DFT (PBEsol) run on trigonal MgGeN2 in P3m1, +3% biaxial strain in the (0001) plane finished: strain energy = 19.17 meV per atom, avg. in-plane stress (+ = tension) = 8.216 GPa
DFT (PBE) run on orthorhombic In3As2Sb in Imm2, -3% uniaxial strain along [100], other dimensions held finished: strain energy = 7.479 meV per atom, uniaxial tensile stress (negative in compression) = -2.563 GPa
PET-OMAD-S (machine-learned potential) run on monoclinic NbWMo2 in Pm, +2% biaxial strain in the (001) plane finished: strain energy = 12.92 meV per atom, avg. in-plane stress (+ = tension) = 6.498 GPa
SevenNet-0 (machine-learned potential) run on monoclinic W2Mo3 in C2/m, +1.5% uniaxial strain along [100] finished: strain energy = 0.333 meV per atom, uniaxial tensile stress (negative in compression) = 0.269 GPa